When hexagonal 2H-MoTe$_2$ (P63/mmc) with Te sites 2.08% occupied by Sb (5.4×10²⁰ dopants/cm³) (bulk layered crystal, periodic array of neutral dopants, at the undoped r2SCAN+rVV10 lattice, no spin-orbit coupling) is calculated with LAK on r²SCAN+rVV10 geometries (remark: the same calculation in HSE06 missed its lab check), the computed doping-induced change in the separation of the host-like conduction and valence band edges is -0.063 eV. When CdTe (F-43m) with Al on 1.56% of the Cd sites (2.3×10²⁰ cm⁻³) (periodic array of neutral dopants, at the undoped r2SCAN+rVV10 lattice, no spin-orbit coupling) is calculated with TASK on r²SCAN geometries (remark: the same calculation in HSE06 missed its lab check), the computed doping-induced change in the separation of the host-like conduction and valence band edges is -0.028 eV. When β-Ga$_2$O$_3$:La (C2/m, [La] = 6.3×10²⁰ cm⁻³, on 1.67% of Ga sites) (periodic array of neutral dopants, site beside 6 O, at the undoped r2SCAN lattice, no spin-orbit coupling) is calculated with LAK on r²SCAN geometries (remark: the same calculation in HSE06 missed its lab check; other states lie between the host-like edges), the computed doping-induced change in the separation of the host-like conduction and valence band edges is 0.072 eV. We ran TASK on r²SCAN geometries on Nb-doped cubic SrTiO$_3$ (Pm-3m) with 12.5% of the Ti sites substituted (2.1×10²¹ cm⁻³) (periodic array of neutral dopants, at the undoped r2SCAN lattice, no spin-orbit coupling) (remark: the same calculation in HSE06 missed its lab check; forms that distort the whole host were lower) and found that its computed doping-induced change in the separation of the host-like conduction and valence band edges is 0.167 eV.